Calculated properties

When the 197Au nuclear gamma resonance (NGR) spectrum of MgAu2Sb (space group #123) is calculated with r²SCAN, the Mössbauer quadrupole splitting of gold is -2.31 mm/s, the Vzz at the Au nucleus is -21.8 ×10²¹ V/m² and the asymmetry parameter of the electric field gradient at Au is 0.02.

We ran r²SCAN on the 193Ir nuclear gamma resonance (NGR) spectrum of Ni2IrGe (space group #123) and found that its Mössbauer quadrupole splitting of iridium is -3.68 mm/s, its Vzz at the Ir nucleus is -23.9 ×10²¹ V/m² and its asymmetry parameter of the electric field gradient at Ir is 0.00.

When the 193Ir nuclear gamma resonance (NGR) spectrum of Zr3NiIr2Al3 (space group #189) is calculated with r²SCAN, the Mössbauer quadrupole splitting of iridium is 6.74 mm/s, the Vzz at the Ir nucleus is 43.7 ×10²¹ V/m² and the asymmetry parameter of the electric field gradient at Ir is 0.00.

When the 193Ir nuclear gamma resonance (NGR) spectrum of NaCa3IrO6 (space group #167) is calculated with r²SCAN, the Mössbauer quadrupole splitting of iridium is 3.84 mm/s, the Vzz at the Ir nucleus is 24.6 ×10²¹ V/m² and the asymmetry parameter of the electric field gradient at Ir is 0.24.

We ran r²SCAN on the 193Ir nuclear gamma resonance (NGR) spectrum of Cs2K2IrO4 (space group #12) and found that its Mössbauer quadrupole splitting of iridium is 8.29 mm/s, its Vzz at the Ir nucleus is 53.7 ×10²¹ V/m² and its asymmetry parameter of the electric field gradient at Ir is 0.01.

When the 193Ir nuclear gamma resonance (NGR) spectrum of YRhIrGe2 (space group #129) is calculated with r²SCAN, the Mössbauer quadrupole splitting of iridium is 1.18 mm/s, the Vzz at the Ir nucleus is 7.65 ×10²¹ V/m² and the asymmetry parameter of the electric field gradient at Ir is 0.00.

When the 193Ir nuclear gamma resonance (NGR) spectrum of IrGa2Al6 (space group #189) is calculated with r²SCAN, the Mössbauer quadrupole splitting of iridium is 3.73 mm/s, the Vzz at the Ir nucleus is 24.2 ×10²¹ V/m² and the asymmetry parameter of the electric field gradient at Ir is 0.00.

We ran r²SCAN on the 197Au nuclear gamma resonance (NGR) spectrum of Au2Zn2In (space group #139) and found that its Mössbauer quadrupole splitting of gold is -2.91 mm/s, its Vzz at the Au nucleus is -27.5 ×10²¹ V/m² and its asymmetry parameter of the electric field gradient at Au is 0.00.

We ran r²SCAN on the 193Ir nuclear gamma resonance (NGR) spectrum of Zr2Ir3Al (space group #194) and found that its Mössbauer quadrupole splitting of iridium is -3.83 mm/s, its Vzz at the Ir nucleus is -23.7 ×10²¹ V/m² and its asymmetry parameter of the electric field gradient at Ir is 0.56.

We ran r²SCAN on the 197Au nuclear gamma resonance (NGR) spectrum of La2NiAu (space group #11) and found that its Mössbauer quadrupole splitting of gold is 2.67 mm/s, its Vzz at the Au nucleus is 24.4 ×10²¹ V/m² and its asymmetry parameter of the electric field gradient at Au is 0.46.

When the 197Au nuclear gamma resonance (NGR) spectrum of Sr2AuAs (space group #38) is calculated with r2SCAN+rVV10, the Mössbauer quadrupole splitting of gold is 4.22 mm/s, the Vzz at the Au nucleus is 39.4 ×10²¹ V/m² and the asymmetry parameter of the electric field gradient at Au is 0.23.

When the 193Ir Mössbauer spectrum of MgTiIr2 (space group P4/mmm) is calculated with r²SCAN, the Mössbauer quadrupole splitting of iridium is -1.00 mm/s, the Vzz at the Ir nucleus is -6.47 ×10²¹ V/m² and the asymmetry parameter of the electric field gradient at Ir is 0.00.